DFT results

According to r2SCAN+rVV10, VTaI<sub>6</sub> (P-31m, #162) has an energy of formation of -0.64 eV per atom.

According to DFT-r2SCAN, Li2CuP (F-43m) has a theoretical least direct gap of 1.85 eV.

According to r2SCAN+rVV10, BiSrO<sub>2</sub>Br (Cmmm, #65) has a theoretical band gap of 3.26 eV.

According to DFT-HSE06, RbAuSe (Cmcm) has a theoretical least direct gap of 2.99 eV.

According to r2SCAN+rVV10, Eu2TiO4 (I4/mmm) has a volume of 13.1 Å³ per atom.

At the DD-r2SCANH with spin-orbit coupling level, tantalum dioxychloride (TaO<sub>2</sub>Cl) (Cmcm, #63) shows a theoretical band gap of 4.28 eV.

At the r2SCAN+rVV10 level, InCsTe<sub>3</sub> (P2<sub>1</sub>/c, #14) shows a density of 4.96 g/cm³ and a cohesive energy of 2.86 eV/atom.

According to HSEsol, Cs2AgCl4 (I4/mmm) has a largest atomic moment of 0.40 μB and a magnetisation of 0.05 T.